DFT results

H interstitial in an amorphous Ga-Zn mixed oxide (Ga:Zn = 1:2 by moles of metal), defect charge -1, three Zn–H bonds of 1.63, 1.73 and 1.97 Å, nearest O at 2.47 Å from H by DFT-r2SCAN (remark: a learned potential made the glass; this method's wavenumbers just missed their lab check) -> maximum harmonic vibrational wavenumber of H 1540 cm^-1, net Bader charge of H -0.43 e
H_O (one H on an O site) in amorphous In-Ga-Zn oxide with In:Ga:Zn = 1:3:6, H attached to Zn (1.62 Å) and a second Zn (1.86 Å), 2.32 Å from the closest O, charge state q = -1 by DFT-r2SCAN (remark: a learned potential made the glass; this method's wavenumbers just missed their lab check) -> maximum harmonic vibrational wavenumber of H 1664 cm^-1, net Bader charge of H -0.45 e
H_O (one H on an O site) in amorphous In-Ga-Zn oxide with In:Ga:Zn = 2:1:2, charge state +1, H–Zn bond 1.87 Å, H–In bonds 1.97 and 2.18 Å, shortest H–O distance 2.71 Å by DFT-r2SCAN (remark: a learned potential made the glass; this method's wavenumbers just missed their lab check) -> maximum harmonic vibrational wavenumber of H 1194 cm^-1, net Bader charge of H -0.48 e
interstitial H in amorphous InGaZnO4 of low density (5.53 g/cm³), charge -1, with H bonded to Zn at 1.64 Å, Ga at 1.96 Å, and 2.56 Å from the nearest O by DFT-r2SCAN (remark: a learned potential made the glass; this method's wavenumbers just missed their lab check) -> maximum harmonic vibrational wavenumber of H 1462 cm^-1, net Bader charge of H -0.44 e
H interstitial in an amorphous In-Zn mixed oxide (In:Zn = 2:1 by moles of metal), H attached to In (1.87 Å) and a second In (2.03 Å), 2.34 Å from the closest O, charge state q = -1 by DFT-r2SCAN (remark: a learned potential made the glass; this method's wavenumbers just missed their lab check) -> maximum harmonic vibrational wavenumber of H 1337 cm^-1, net Bader charge of H -0.44 e
an O vacancy holding one H in amorphous In-Ga-Zn oxide (In:Ga:Zn = 5:1:3), charge +1, with H bonded to Ga at 1.74 Å, In at 2.25 Å, In at 2.36 Å, and 2.56 Å from the nearest O by DFT-r2SCAN (remark: a learned potential made the glass; this method's wavenumbers just missed their lab check) -> maximum harmonic vibrational wavenumber of H 1322 cm^-1, net Bader charge of H -0.54 e
an O vacancy holding one H in amorphous In-Sn oxide (In:Sn = 9:1), charge -1, with H bonded to In at 1.90 Å, In at 2.19 Å, In at 2.21 Å, and 2.66 Å from the nearest O by DFT-r2SCAN (remark: a learned potential made the glass; this method's wavenumbers just missed their lab check) -> maximum harmonic vibrational wavenumber of H 1282 cm^-1, net Bader charge of H -0.48 e
H_O (one H on an O site) in amorphous In-Ga-Zn oxide with In:Ga:Zn = 4:1:1, H attached to In (1.95 Å) and a second In (1.96 Å), 2.60 Å from the closest O, charge state q = +1 by DFT-r2SCAN (remark: a learned potential made the glass; this method's wavenumbers just missed their lab check) -> maximum harmonic vibrational wavenumber of H 1224 cm^-1, net Bader charge of H -0.47 e
amorphous In$_{2}$O$_{3}$ containing an H_i defect, H attached to In (1.75 Å) and a second In (2.08 Å), 2.59 Å from the closest O, charge state q = -1 by DFT-r2SCAN (remark: a learned potential made the glass; this method's wavenumbers just missed their lab check) -> maximum harmonic vibrational wavenumber of H 1694 cm^-1, net Bader charge of H -0.39 e
H_O (one H on an O site) in amorphous In-Ga-Zn oxide with In:Ga:Zn = 1:2:1, charge +1, H coordinated by Ga at 1.61 Å and In at 1.92 Å, nearest-neighbour O of H at 2.56 Å by DFT-r2SCAN (remark: a learned potential made the glass; this method's wavenumbers just missed their lab check) -> maximum harmonic vibrational wavenumber of H 1853 cm^-1, net Bader charge of H -0.48 e
H_O (one H on an O site) in amorphous In-Ga-Zn oxide with In:Ga:Zn = 2:1:3, charge -1, H coordinated by In at 1.78 Å and Zn at 1.80 Å, nearest-neighbour O of H at 2.48 Å by DFT-r2SCAN (remark: a learned potential made the glass; this method's wavenumbers just missed their lab check) -> maximum harmonic vibrational wavenumber of H 1677 cm^-1, net Bader charge of H -0.46 e
H interstitial in an amorphous In-Zn mixed oxide (In:Zn = 1:1 by moles of metal), charge -1, H coordinated by Zn at 1.65 Å and In at 2.02 Å, nearest-neighbour O of H at 2.73 Å by DFT-r2SCAN (remark: a learned potential made the glass; this method's wavenumbers just missed their lab check) -> maximum harmonic vibrational wavenumber of H 1495 cm^-1, net Bader charge of H -0.45 e